{"formula": "fluorinated anatase TiO2(101), with 10.3 F per nm²", "case": "ligand transfer F* + AlCl(CH3)2 → CH3* + AlFCl(CH3), which hands CH3 to a top Ti atom (originally bonded to 4 O and 2 F), 1.16 nm² cell", "xc": "r2SCAN+rVV10", "remark": "this method missed its lab check on barriers; a higher saddle may lie on the way; the path was followed in a higher electronic state", "TS energy relative to separated reactants [eV]": -0.21, "Ea,rev (from the adsorbed products) [eV]": 0.62}
{"formula": "the reaction Al(C2H5)(Cp)* → Al(C2H5)* + (Cp)* on Al/Sc-terminated Al3Sc(111)", "xc": "optB88-vdW//rev-vdW-DF2", "remark": "this method puts whole depositions too far uphill", "energy change of the surface reaction, each species adsorbed on its own [eV]": -0.85}
{"formula": "diamond(100)-(2×1), with one H on each dimer atom, after replacing 11.9 H per nm² by Cl", "case": "removal of one surface atom as CCl4(g), 1.01 nm² cell", "xc": "HSE06//r2SCAN+rVV10", "remark": "not checked against measurements; an upper bound", "removal energy at the easiest site found, with any ligands taken from the surface [eV]": 2.70}
{"formula": "(2×1) Si(100) with one chlorine atom chemisorbed on each atom of the surface dimers", "case": "etch step (*Si)2(*SiCl)Si• + PF5(g) → (*Si)2(*SiCl)SiF + PF4(g) (the dangling bond taking F from PF5), simulation box with 1.18 nm² in-plane area", "xc": "rev-vdW-DF2//r2SCAN+rVV10", "remark": "not checked against measurements", "binding energy of the reactant to the surface (negative if bound) [eV]": -0.21, "E(separated products) − E(separated reactants) [eV]": -0.32, "reaction energy ΔEr (free reactants to adsorbed products, desorption excluded) [eV]": -0.55, "energy required to desorb the volatile reaction product [eV]": 0.24}